Calculated properties

With vdW-DF-C09, we obtain for LiHfRhGe in No. 216 a shear modulus (Hill average) of 67.84 GPa, a Young's modulus (Hill average) of 176.7 GPa, an elastic constant C11 of 196.3 GPa, an elastic constant C12 of 125.2 GPa and an elastic constant C44 of 104.4 GPa.

Calculations on TiNi4Al5 in No. 123 with MEAM (force field) (remark: doubtful: it relaxed to a cell whose proportions differ from the given one's by over 8%) yield a shear modulus (Hill average) of 78.59 GPa, a Young's modulus (Hill average) of 201.6 GPa, an elastic constant C11 of 211.1 GPa, an elastic constant C12 of 102.9 GPa, an elastic constant C13 of 137.0 GPa and an elastic constant C33 of 223.7 GPa.

Calculations on AuGaTe2 in No. 122 with r2SCAN yield a shear modulus (Hill average) of 21.38 GPa, a Young's modulus (Hill average) of 56.67 GPa, an elastic constant C11 of 73.35 GPa, an elastic constant C12 of 45.08 GPa, an elastic constant C13 of 44.98 GPa and an elastic constant C33 of 69.82 GPa.

With PET-MAD-S 1.6 (machine-learned potential), we obtain for ScRhIn5 in No. 123 a shear modulus (Hill average) of 28.35 GPa, a Young's modulus (Hill average) of 75.10 GPa, an elastic constant C11 of 115.4 GPa, an elastic constant C12 of 38.52 GPa, an elastic constant C13 of 55.05 GPa and an elastic constant C33 of 114.4 GPa.

With MACE-MPA-0 (machine-learned potential), we obtain for MnFePtNi in No. 44 a shear modulus (Hill average) of 88.33 GPa, a Young's modulus (Hill average) of 227.3 GPa, a Poisson's ratio (Hill average) of 0.286, a longitudinal speed of sound in a polycrystal of 5.040 km/s, a transverse speed of sound in a polycrystal of 2.757 km/s and an elastic Debye temperature of 389.0 K.

Calculations on CuAgGa2S3Te in No. 8 with MACE-MPA-0+D3(BJ) (machine-learned potential) yield a shear modulus (Hill average) of 19.67 GPa, a Young's modulus (Hill average) of 53.43 GPa, a Poisson's ratio (Hill average) of 0.358, a longitudinal speed of sound in a polycrystal of 4.165 km/s, a transverse speed of sound in a polycrystal of 1.958 km/s and an elastic Debye temperature of 235.5 K.

With SevenNet-0+D3(BJ) (machine-learned potential), we obtain for HfTi2SiO8 in No. 71 a shear modulus (Hill average) of 99.43 GPa, a Young's modulus (Hill average) of 259.2 GPa, a Poisson's ratio (Hill average) of 0.303, a longitudinal speed of sound in a polycrystal of 7.807 km/s, a transverse speed of sound in a polycrystal of 4.147 km/s and an elastic Debye temperature of 634.1 K.

With MACE-MPA-0 (machine-learned potential), we obtain for CsHg in P-1 a shear modulus (Hill average) of 2.49 GPa, a Young's modulus (Hill average) of 6.44 GPa, a Poisson's ratio (Hill average) of 0.294, a longitudinal speed of sound in a polycrystal of 1.266 km/s, a transverse speed of sound in a polycrystal of 0.684 km/s and an elastic Debye temperature of 60.87 K.

With PET-OMat-S (machine-learned potential), we obtain for NiAgPt5 in No. 160 a shear modulus (Hill average) of 52.08 GPa, a Young's modulus (Hill average) of 143.9 GPa, an elastic constant C11 of 303.7 GPa, an elastic constant C12 of 166.9 GPa, an elastic constant C13 of 149.3 GPa and an elastic constant C33 of 288.3 GPa.

Calculations on MgScZn in No. 129 with PET-OMat-S (machine-learned potential) yield a shear modulus (Hill average) of 33.11 GPa, a Young's modulus (Hill average) of 81.96 GPa, an elastic constant C11 of 78.76 GPa, an elastic constant C12 of 33.23 GPa, an elastic constant C13 of 42.59 GPa and an elastic constant C33 of 74.93 GPa.

With MACE-MPA-0 (machine-learned potential), we obtain for W2CrMn in No. 225 a shear modulus (Hill average) of 107.0 GPa, a Young's modulus (Hill average) of 288.4 GPa, an elastic constant C11 of 442.5 GPa, an elastic constant C12 of 252.9 GPa, an elastic constant C44 of 116.0 GPa and a Poisson's ratio (Hill average) of 0.348.

With PET-OMat-S (machine-learned potential), we obtain for Mn3Ge in No. 221 a shear modulus (Hill average) of 69.46 GPa, a Young's modulus (Hill average) of 182.7 GPa, an elastic constant C11 of 205.3 GPa, an elastic constant C12 of 144.3 GPa, an elastic constant C44 of 119.3 GPa and a Poisson's ratio (Hill average) of 0.315.

Calculations on YMnRuGe2 in No. 119 with MACE-MPA-0 (machine-learned potential) yield a shear modulus (Hill average) of 53.33 GPa, a Young's modulus (Hill average) of 139.8 GPa, an elastic constant C11 of 166.1 GPa, an elastic constant C12 of 91.02 GPa, an elastic constant C13 of 101.4 GPa and an elastic constant C33 of 197.7 GPa.

With PET-OMAD-S (machine-learned potential), we obtain for Sc2SbS in No. 59 a shear modulus (Hill average) of 46.27 GPa, a Young's modulus (Hill average) of 115.7 GPa, a Poisson's ratio (Hill average) of 0.251, a longitudinal speed of sound in a polycrystal of 5.382 km/s, a transverse speed of sound in a polycrystal of 3.104 km/s and an elastic Debye temperature of 371.5 K.

With MACE-MPA-0 (machine-learned potential), we obtain for Ti2Rh2In in P4/mbm a shear modulus (Hill average) of 57.26 GPa, a Young's modulus (Hill average) of 152.0 GPa, an elastic constant C11 of 219.1 GPa, an elastic constant C12 of 124.2 GPa, an elastic constant C13 of 95.61 GPa and an elastic constant C33 of 252.7 GPa.

With MACE-MPA-0 (machine-learned potential), we obtain for Ca2NiCu3Ga4 in P-4m2 a shear modulus (Hill average) of 17.86 GPa, a Young's modulus (Hill average) of 48.98 GPa, an elastic constant C11 of 95.96 GPa, an elastic constant C12 of 30.53 GPa, an elastic constant C13 of 58.13 GPa and an elastic constant C33 of 90.93 GPa.

Calculations on ordered Rb1.5K0.5CdPb in No. 6 with PET-OMAD-S (machine-learned potential) yield a shear modulus (Hill average) of 6.19 GPa, a Young's modulus (Hill average) of 15.69 GPa, a Poisson's ratio (Hill average) of 0.268, a longitudinal speed of sound in a polycrystal of 2.021 km/s, a transverse speed of sound in a polycrystal of 1.138 km/s and an elastic Debye temperature of 109.7 K.

With PET-MAD-S 1.6 (machine-learned potential), we obtain for AgCu2Cl4 in No. 111 a shear modulus (Hill average) of 3.39 GPa, a Young's modulus (Hill average) of 9.69 GPa, an elastic constant C11 of 24.71 GPa, an elastic constant C12 of 23.82 GPa, an elastic constant C13 of 19.42 GPa and an elastic constant C33 of 26.40 GPa.

With MACE-MPA-0 (machine-learned potential), we obtain for ordered Cu2HfTe2.5S0.5 in No. 8 a shear modulus (Hill average) of 20.04 GPa, a Young's modulus (Hill average) of 50.02 GPa, a Poisson's ratio (Hill average) of 0.248, a longitudinal speed of sound in a polycrystal of 2.882 km/s, a transverse speed of sound in a polycrystal of 1.668 km/s and an elastic Debye temperature of 189.5 K.

Calculations on Ba2Zn7Tl in No. 115 with PET-OMat-S (machine-learned potential) yield a shear modulus (Hill average) of 10.65 GPa, a Young's modulus (Hill average) of 29.05 GPa, an elastic constant C11 of 52.26 GPa, an elastic constant C12 of 20.58 GPa, an elastic constant C13 of 33.58 GPa and an elastic constant C33 of 39.35 GPa.

Calculations on Pt2RhCoAl4 in Cmmm with SevenNet-l3i5 (machine-learned potential) yield a shear modulus (Hill average) of 48.49 GPa, a Young's modulus (Hill average) of 133.3 GPa, a Poisson's ratio (Hill average) of 0.374, a longitudinal speed of sound in a polycrystal of 4.919 km/s, a transverse speed of sound in a polycrystal of 2.204 km/s and an elastic Debye temperature of 309.2 K.

With PET-OMAD-S (machine-learned potential), we obtain for Si7Ge5 in Cm a shear modulus (Hill average) of 43.71 GPa, a Young's modulus (Hill average) of 113.1 GPa, a Poisson's ratio (Hill average) of 0.294, a longitudinal speed of sound in a polycrystal of 5.638 km/s, a transverse speed of sound in a polycrystal of 3.044 km/s and an elastic Debye temperature of 398.0 K.

With PBEsol, we obtain for TiTaCo4Ni2 in No. 25 a shear modulus (Hill average) of 116.4 GPa, a Young's modulus (Hill average) of 299.6 GPa, a Poisson's ratio (Hill average) of 0.287, a longitudinal speed of sound in a polycrystal of 6.068 km/s, a transverse speed of sound in a polycrystal of 3.318 km/s and an elastic Debye temperature of 489.1 K.

With r2SCAN, we obtain for ordered Ba2Sr0.5Ca0.5NBi in No. 65 a shear modulus (Hill average) of 31.15 GPa, a Young's modulus (Hill average) of 75.07 GPa, a Poisson's ratio (Hill average) of 0.205, a longitudinal speed of sound in a polycrystal of 3.771 km/s, a transverse speed of sound in a polycrystal of 2.297 km/s and an elastic Debye temperature of 239.0 K.

Calculations on V4Zr in No. 87 with PET-OMat-S (machine-learned potential) yield a shear modulus (Hill average) of 16.92 GPa, a Young's modulus (Hill average) of 48.67 GPa, an elastic constant C11 of 157.7 GPa, an elastic constant C12 of 133.9 GPa, an elastic constant C13 of 98.85 GPa and an elastic constant C33 of 200.5 GPa.

Calculations on Cu2Ga2Se2TeS in P1 with PET-OMAD-S (machine-learned potential) yield a shear modulus (Hill average) of 27.32 GPa, a Young's modulus (Hill average) of 72.02 GPa, a Poisson's ratio (Hill average) of 0.318, a longitudinal speed of sound in a polycrystal of 4.296 km/s, a transverse speed of sound in a polycrystal of 2.219 km/s and an elastic Debye temperature of 264.6 K.

With MACE-MPA-0 (machine-learned potential), we obtain for Ta2AgCo3Ni2 in No. 65 a shear modulus (Hill average) of 100.9 GPa, a Young's modulus (Hill average) of 262.2 GPa, a Poisson's ratio (Hill average) of 0.299, a longitudinal speed of sound in a polycrystal of 5.377 km/s, a transverse speed of sound in a polycrystal of 2.879 km/s and an elastic Debye temperature of 406.9 K.

With PET-OMat-S (machine-learned potential), we obtain for Ta5W4Ni in P4/mmm a shear modulus (Hill average) of 65.32 GPa, a Young's modulus (Hill average) of 178.8 GPa, an elastic constant C11 of 321.4 GPa, an elastic constant C12 of 190.1 GPa, an elastic constant C13 of 173.2 GPa and an elastic constant C33 of 323.4 GPa.

With PET-OMat-S (machine-learned potential), we obtain for Ba3CaS4 in P4/mmm a shear modulus (Hill average) of 25.64 GPa, a Young's modulus (Hill average) of 64.12 GPa, an elastic constant C11 of 75.23 GPa, an elastic constant C12 of 35.98 GPa, an elastic constant C13 of 17.27 GPa and an elastic constant C33 of 94.06 GPa.

With MACE-MPA-0 (machine-learned potential), we obtain for Sc2AsSb in P63/mmc a shear modulus (Hill average) of 47.06 GPa, a Young's modulus (Hill average) of 116.0 GPa, an elastic constant C11 of 116.9 GPa, an elastic constant C12 of 35.04 GPa, an elastic constant C13 of 54.92 GPa and an elastic constant C33 of 130.7 GPa.

With PET-OMat-S (machine-learned potential), we obtain for Co2TaAl in No. 123 (lattice parameters set to Ti2TaAl values) a shear modulus (Hill average) of 28.41 GPa, a Young's modulus (Hill average) of 69.08 GPa, an elastic constant C11 of 65.84 GPa, an elastic constant C12 of 18.87 GPa, an elastic constant C13 of 29.43 GPa and an elastic constant C33 of 83.62 GPa.

Calculations on Ba4SrMgN2Bi2 in Cmmm with r2SCAN yield a shear modulus (Hill average) of 29.61 GPa, a Young's modulus (Hill average) of 71.90 GPa, a Poisson's ratio (Hill average) of 0.214, a longitudinal speed of sound in a polycrystal of 3.688 km/s, a transverse speed of sound in a polycrystal of 2.224 km/s and an elastic Debye temperature of 233.8 K.